Task: estimate the RPBE//r2SCAN+rVV10 result for the removal of one surface atom as ZrF4(g) on hydroxylated m-ZrO$_2$(-111) (4.5 bridging OH/nm²) after adsorption of 3.0 HF/nm² (periodic surface cell, 1.33 nm² in area) (remark: not checked against measurements; a rebuilt layer, which a real surface needn't reach; an upper bound).
Answer: ΔE$_{rem}$ (minimum over sites found, any ligands supplied by the surface) 4.06 eV

Task: estimate the r2SCAN+rVV10 result for the removal of one surface atom as SiBr2(g) on initially bare Si(100), with buckled dimers (p(2×2)), after adsorbing 10.2 Br per nm² (1.18 nm² cell) (remark: not checked against measurements; a rebuilt layer, which a real surface needn't reach; an upper bound).
Answer: ΔE$_{rem}$ (minimum over sites found, any ligands supplied by the surface) 1.62 eV

Task: estimate the r2SCAN+rVV10 result for the removal of one surface atom as RuCl(g) on Ru(0001)-(2×2)-O (0.25 ML, hcp sites) after adsorption of 7.9 Cl/nm² (periodic surface cell, 1.01 nm² in area) (remark: not checked against measurements; an upper bound).
Answer: ΔE$_{rem}$ (minimum over sites found, any ligands supplied by the surface) 6.51 eV

Q: What does RPBE//r2SCAN+rVV10 give for the removal of one surface atom as Ni(g) on nickel (111) surface, bare before adsorption, with 6.4 × 10¹⁴ H atoms/cm² adsorbed (periodic surface cell, 0.62 nm² in area) (remark: not checked against measurements; an upper bound; its electronic state is in doubt)?
A: The ΔE$_{rem}$ (minimum over sites found, any ligands supplied by the surface) is 5.15 eV.

Task: estimate the rev-vdW-DF2//r2SCAN+rVV10 result for the removal of one surface atom as SiF4(g) on HF-adsorbed α-quartz SiO$_2$(0001) (7.0 molecules/nm², initially bare with Si–O–Si termination) (periodic surface cell, 1.44 nm² in area) (remark: not checked against measurements; a rebuilt layer, which a real surface needn't reach; an upper bound).
Answer: ΔE$_{rem}$ (minimum over sites found, any ligands supplied by the surface) 2.08 eV

Task: estimate the RPBE//r2SCAN+rVV10 result for the removal of one surface atom as GaF(g) on HF-adsorbed GaAs(110) (surface density 0.7 HF nm⁻², no preadsorbed species) (periodic surface cell, 1.35 nm² in area) (remark: not checked against measurements; an upper bound).
Answer: ΔE$_{rem}$ (minimum over sites found, any ligands supplied by the surface) 1.44 eV

Q: What does r2SCAN+rVV10 give for the removal of one surface atom as NH3(g) on HBr-adsorbed AlN(10-10) (surface density 3.2 HBr nm⁻², no preadsorbed species) (periodic surface cell, 0.93 nm² in area) (remark: not checked against measurements; an upper bound)?
A: The ΔE$_{rem}$ (minimum over sites found, any ligands supplied by the surface) is 6.00 eV.

Q: What does RPBE//r2SCAN+rVV10 give for the removal of one surface atom as InF(g) on HF-adsorbed InP(110) (surface density 6.1 HF nm⁻², no preadsorbed species) (periodic surface cell, 1.47 nm² in area) (remark: not checked against measurements; an upper bound)?
A: The ΔE$_{rem}$ (minimum over sites found, any ligands supplied by the surface) is 2.01 eV.

Task: estimate the RPBE//r2SCAN+rVV10 result for the removal of one surface atom as SiH4(g) on rearranged form of bare C54-TiSi2(001), after adsorbing 23.0 H per nm² (periodic surface cell, 1.57 nm² in area) (remark: not checked against measurements; a rebuilt layer, which a real surface needn't reach; an upper bound).
Answer: ΔE$_{rem}$ (minimum over sites found, any ligands supplied by the surface) 0.08 eV

Task: estimate the rev-vdW-DF2//r2SCAN+rVV10 result for the removal of one surface atom as SiH(g) on 2×1 dimer-reconstructed (100) face of Si$_{0.5}$Ge$_{0.5}$, with one H bonded to each dimer atom, once it has adsorbed 3.3 × 10¹⁴ O cm⁻² (periodic surface cell, 1.23 nm² in area) (remark: not checked against measurements; a rebuilt layer, which a real surface needn't reach; an upper bound; one random arrangement of the alloy).
Answer: ΔE$_{rem}$ (minimum over sites found, any ligands supplied by the surface) 6.12 eV

Q: What does rev-vdW-DF2//r2SCAN+rVV10 give for the removal of one surface atom as H2O(g) on initially clean bixbyite Y$_2$O$_3$(111) after adsorption of 4.6 HCl/nm² (periodic surface cell, 1.94 nm² in area) (remark: not checked against measurements; a rebuilt layer, which a real surface needn't reach; an upper bound)?
A: The ΔE$_{rem}$ (minimum over sites found, any ligands supplied by the surface) is 1.22 eV.

Task: estimate the RPBE//r2SCAN+rVV10 result for the removal of one surface atom as MgCl2(g) on hydroxyl-covered MgO(111) with a starting bridging OH coverage of 13.1 nm⁻², after ligand exchange of 9.8 OH per nm² for Cl (periodic surface cell, 0.92 nm² in area) (remark: not checked against measurements; a rebuilt layer, which a real surface needn't reach; an upper bound; this coverage is unstable against its neighbours, or a lower structure was missed).
Answer: ΔE$_{rem}$ (minimum over sites found, any ligands supplied by the surface) 1.25 eV